{"formula": "Y2HfN3", "sg": "I4/mmm, tetragonal", "case": "(001) surface, 14.1 Å thick film", "xc": "HSE06", "E_vac − E_F [eV]": 2.2}
{"formula": "Ti5In4Ga", "sg": "P4/mmm", "case": "(110) surface, 8.3 Å film", "xc": "r2SCAN", "E_vac − E_F [eV]": 4.1}